{"compound": "Cs8Mg4SbAs3I4", "space_group": "P1", "method": "LDA", "mixing enthalpy with respect to Ima2 Cs2MgAsI and Ima2 Cs2MgSbI [meV/atom]": -0.374}
{"compound": "WMo2", "space_group": "Fmmm", "system": "(010) surface, 6.7 Å film", "method": "PBE", "E_vac − E_F [eV]": 4.75}
{"compound": "Ti3CN2", "space_group": "P-3m1", "system": "Cl substituting for N, 1 in 8", "method": "LDA", "remark": "doubtful: it includes the strain energy of another functional's geometry", "substitution energy [eV]": 3.74}
{"compound": "SrTaNO2", "space_group": "Pmc2_1", "system": "(010) surface plane, t_film = 5.7 Å", "method": "MACE-MPA-0 (machine-learned potential)", "surface energy σ [J/m2]": 0.99}
{"compound": "K2TaNbO6", "space_group": "Fm-3m", "system": "neutral K vacancy, periodic cell with 40 atoms", "method": "r²SCAN", "average nearest-neighbor outward relaxation at the defect site [Å]": 0.020, "max. displacement of host atoms [Å]": 0.152}
{"compound": "Ta3W3C5", "space_group": "Cm", "method": "PET-MAD-S 1.6 (machine-learned potential)", "modulus of rigidity (Hill average) [GPa]": 149.5, "Hill Young's modulus E_H [GPa]": 386.9, "highest Γ-point phonon frequency of the simulation cell [cm-1]": 682.5, "ν (Hill average)": 0.294, "longitudinal acoustic velocity (polycrystalline average) [km s⁻¹]": 5.762, "transverse sound velocity v_t of the polycrystalline aggregate [km s⁻¹]": 3.114}
{"compound": "TaCu", "space_group": "P-6m2", "system": "(11-20) surface, 5.6 Å film", "method": "PBE", "surface energy σ [J/m2]": 1.93}
{"compound": "AlInGa2O6", "space_group": "R3", "method": "PBEsol", "remark": "doubtful", "harmonic average of the effective mass of holes over crystal directions [m_e]": 1.481}
{"compound": "Hf2ZrSnO8", "space_group": "P1", "method": "PBE", "remark": "doubtful: the cell and its end members may not have kept one structure", "mixing enthalpy with respect to P21 HfZrO4 and P21 HfSnO4 [meV/atom]": 17.36}
{"compound": "HfTi3N4", "space_group": "P4/mmm", "system": "(110) surface plane, t_film = 10.9 Å", "method": "PET-OMAD-S (machine-learned potential)", "surface energy σ [J/m2]": 1.31}
{"compound": "MgCd3O4", "space_group": "Amm2", "method": "PBEsol", "formation enthalpy [eV per atom]": -1.41}
{"compound": "RuCoSi2", "space_group": "P4/mmm", "system": "(110) surface plane, t_film = 8.2 Å", "method": "WC", "density of states within about 0.2 eV of the Fermi energy [states/eV per atom]": 0.423}
{"compound": "HfTiSi2", "space_group": "Pmn2_1", "method": "PBE", "density of states within about 0.2 eV of the Fermi energy [states/eV per atom]": 0.268}
{"compound": "ZrTi3Si8", "space_group": "Cm", "system": "neutral Ti vacancy (site 1 of 2), relative to the pure elements, supercell of 24 atoms", "method": "PET-MAD-S 1.6 (machine-learned potential)", "E_form [eV]": 3.63}
{"compound": "WCu5", "space_group": "P6_322", "method": "MACE-MPA-0 (machine-learned potential)", "V/N [Å³/atom]": 12.6}
{"compound": "BeHgZnTe3", "space_group": "Cm", "method": "PW91", "remark": "doubtful: it includes the strain energy of another functional's geometry", "formation enthalpy [eV per atom]": -0.33}